Calculated properties

r²SCAN gives Cu6ZnO8 (Fm-3m) (-1% uniaxial strain along [111]) a lattice constant a of 9.018 Å, a density of 5.204 g/cm³, a mean distance to the nearest neighbour of 1.900 Å, a shortest distance from Cu to its first shell of neighbours of 1.877 Å, a longest distance from Cu to its first shell of neighbours of 1.891 Å and a mean transverse strain of 0.410 %. r²SCAN predicts that As1 B5 In1 Sb5 (P3m1) has a theoretical band gap of 0.0 eV. rev-vdW-DF2 predicts that Co4 Pt1 Ti1 (F-43m) has an energy of formation of -0.3 eV per atom. MACE-MPA-0 (machine-learned potential) gives Y4PdCu2Zn (R-3m) a bulk modulus of 69 GPa. r²SCAN+D3(BJ) predicts that Nb2 Pt1 S4 Se2 (C2/m) (biaxially strained by -1.2% in the (010) plane) has a density of states within about 0.2 eV of the Fermi level of 0.166 states/eV per atom, an energy relative to the unstrained cell of 2.260 meV/atom and a mean in-plane stress, positive in tension of -1.565 GPa. r²SCAN gives Hf4 Mo1 Pb2 W1 (P4/mmm) (biaxially strained by +2% in the (100) plane) (remark: doubtful) an energy relative to the unstrained cell of 7.473 meV/atom. PBEsol predicts that C1 Ti1 (P-6m2) has a density of states within about 0.2 eV of the Fermi level of 0.196 states/eV per atom, a mean Fermi velocity of 2.439 10⁵ m/s and an energy relative to the rocksalt structure of 700.6 meV/atom. vdW-DF2 predicts that MoSi3C4 (Pmm2) (Pmm2 order) has a density of states within about 0.4 eV of the Fermi level of 0.300 states/eV per atom. TM predicts that Cd2 Pb3 S2 Te3 (Cm) (remark: doubtful: it includes the strain energy of another functional's geometry) has an energy of formation of -0.4 eV per atom. HSE12s gives Al1 Co3 Ti2 (P4/mmm) (biaxially strained by -2.25% in the (001) plane) (remark: doubtful) a theoretical band gap of 0.0 eV. PBEsol predicts that Al5 As7 Ga3 P1 (R3m) has an energy of formation of -0.4 eV per atom. LDA gives As1 Br2 Pb4 Sb1 (I-4m2) an energy of formation of -0.4 eV per atom. PBEsol gives Au1 Ru1 Sr2 Zn6 (C2/m) a volume of 22 Å³ per atom. HSE06 gives Hf2 Mo1 N6 Nb3 (Amm2) a volume of 11 Å³ per atom. HSE06+D3(BJ) gives Ti3S4Te2 (P-3m1) (-0.75% biaxial strain in the (0001) plane) a density of states within about 0.2 eV of the Fermi level of 0.197 states/eV per atom. HLE17 predicts that Au1 Pt4 Zr5 (P4/mmm) has a density of states within about 0.2 eV of the Fermi level of 0.976 states/eV per atom.